DFT results

With r2SCAN+rVV10, we obtain for an N atom (in C7H11NZr; bonded to 2 C and Zr; accepting an H bond from O) of the adsorbed product of the step O-H* + O-Zr(C5H5)(NMe2)2* → (O)2Zr(C5H5)(NMe2)* + HNMe2 (earlier: ZrCp(NMe2)3 binds at O-H and loses NMe2 as HNMe2) on hexagonal La₂O₃(0001) hydroxylated to 10.0 OH groups/nm² (adsorbed at a surface density of 0.83 × 10¹⁴ per cm²) (remark: one of several forms of this termination; the surface is metastable, as it has a lower form; the product may have lower forms) a bond distance R(N–C) of 1.45 Å, a bond distance R(N–Zr) of 2.26 Å, a r(H···A) as hydrogen-bond acceptor from O–H of 1.89 Å and a z − z(top heavy atom of the adsorbate-free surface) of 1.5 Å.

With r2SCAN+rVV10, we obtain for an N atom (bonded to 2 C, and to Al of the surface) of intact adsorbed pyridine on AlN(0001) with 3/4 ML of F (1 ML = one per top-layer Al atom) (adsorbed at a surface density of 1.00 × 10¹⁴ per cm²) (remark: the slab has an unscreened polarization field; a bond of the surface opens) a bond distance R(N–C) of 1.35 Å, an adsorbate–surface N–Al bond length of 1.96 Å and a z − z(top heavy atom of the adsorbate-free surface) of 0.2 Å.

Calculations on an N atom (in C6H19AlN3; bonded to 2 C and Al) of reacted Al(NMe2)3 (turned into C6H19AlN3 (with H from the slab, on Hf and O)) on a-HfO₂ (6.7 OH/nm²) (adsorbed at a surface density of 0.84 × 10¹⁴ per cm²) with r2SCAN+rVV10 (remark: one small patch, and a learned potential made the glass; other products may be lower) yield a bond distance R(N–C) of 1.44 Å, a bond distance R(N–Al) of 1.79 Å and a z − z(top heavy atom of the adsorbate-free surface) of 3.0 Å.

Calculations on an N atom (in C10H24N3W; bonded to C and W, and to 2 Mo of the surface) of reacted W(NtBu)2(NMe2)2 (split into C10H24N3W (on Mo) and C2H6N (on Mo)) on Mo(110) (clean surface) (adsorbed at a surface density of 0.65 × 10¹⁴ per cm²) with r2SCAN+rVV10 (remark: other products may be lower) yield a bond distance R(N–C) of 1.51 Å, a bond distance R(N–W) of 1.95 Å, a d_min(N_ads–Mo_surf) of 2.22 Å, a N-Mo bond length to surface (max) of 2.34 Å and a z − z(top heavy atom of the adsorbate-free surface) of 2.0 Å.